Simulation summary

HF-adsorbed α-cristobalite SiO2 (101) surface, 4.9 single silanol groups/nm², adsorbed without dissociation, 0.61/nm²
functional: RPA@PBEsol//r²SCAN+rVV10
remark: not checked against measurements
adsorption energy E_ads (negative = exothermic): -0.56 eV